Formula, Symmetry, Case, Theory, Remark, Result
"O vacancy near the interface between amorphous HfO₂ and monolayer WSe₂, HfO₂ on top", -, "1.5 Å from interface 2 in a-HfO₂, coordinated by 3 Hf", HSE06+D3(BJ), one site in one model; one charge is only metastable; a nearby site is lower; a lower state of another sort isn't counted; a lower structure may be missing; this method missed its lab check; includes rebonding, mass-weighted distortion ΔQ (+2/+1) 12.4 amu^½ Å
Si, Fd-3m, "ordered alloy with Se on 1 of 16 Si sites, neutral Si15Se cell of symmetry R3m, in shear on (111) along [11-2], other stresses relaxed", r²SCAN, "the cell distorts with no load, and only one orientation of that was followed; a metastable form, as the cell has a lower one with no load", elastic strain energy per atom at a shear strain of 1.4% 0.5 meV atom⁻¹; elastic strain energy per atom at a shear strain of 3.5% 3.2 meV atom⁻¹; elastic strain energy per atom at a shear strain of 7% 12.3 meV atom⁻¹; elastic strain energy per atom at a shear strain of 8.8% 18.8 meV atom⁻¹; elastic strain energy per atom at a shear strain of 10.5% 26.6 meV atom⁻¹; elastic strain energy per atom at a shear strain of 11.4% 30.8 meV atom⁻¹
a free-standing (001) film of 2 cation layers cut from polar orthorhombic (Pca21) ZrO2, -, "polar axis c, with 2 H2O taken up on each face per 27 Å² cell", HSE06 on r²SCAN+rVV10 geometries, not checked against measurements; includes the effect of the field from its faces' net charge; it may have no barrier to the lower form; only metastable, "surface excess energy per unit area relative to the parent crystal and gaseous H₂O at 0 K, averaged over both sides 0.022 J m⁻²; relative energy (references: bulk monoclinic P21/c and free H₂O, 0 K) 81.1 meV per cation"
ZrSiO4, I41/amd, "vacancy of O next to a vacancy of Si, charge -1, spin 1/2, about C1 symmetry, nucleus: Zr with 8 O at 2.07 to 2.28 Å, 2.07 Å from the atom with the most spin", r²SCAN on HSE06 geometries, this charge is never the stable one; the isotropic part lacks core polarization; in a test radical the isotropic part was over 25% off the all-electron value, ⁹¹Zr anisotropic hyperfine coupling constant b (A∥ = a + 2b) -3.07 MHz
HfO2, Pca21, "Al on Hf's site next to N on O's site, charge +1, spin 1/2, on the O site with 3 Hf at a mean 2.10 Å, about C1 symmetry, nucleus: Hf with 6 O at 2.03 to 2.20 Å and 1 N at 2.34 Å, 2.34 Å from the atom with the most spin", HSE06, the electron may be partly the host's own; the isotropic part lacks core polarization, hafnium-177 hyperfine interaction tensor eigenvalue closest to zero -14.3 MHz; ¹⁷⁷Hf A-tensor eigenvalue of intermediate magnitude -14.4 MHz; principal component of A(¹⁷⁷Hf) with the largest absolute value -16.2 MHz
gaseous SiCl(OEt), -, name: chloro(ethoxo)silicon, G0W0@ωB97X-D3(BJ)//ωB97X-D3(BJ), -, "binding energy of occupied level 7 counted down from the HOMO, degenerate levels counted once 16.7 eV; binding energy of occupied level 8 counted down from the HOMO, degenerate levels counted once 17.9 eV"
H adatom on Ag(110), -, -, RPBE, the same calculation in r2SCAN+rVV10 missed its lab check on barriers, lowest hopping diffusion barrier 0.139 eV
antipolar orthorhombic (Pbca) Hf0.5Zr0.5O2 with Zn on 6.25% of the cation sites and W on 6.25% of the cation sites, -, "stress-free, one quasi-random Hf14Zr14Zn2W2O64 cell", r²SCAN+rVV10, not checked against measurements, ΔE vs. Pca2_1 -9.2 meV per formula unit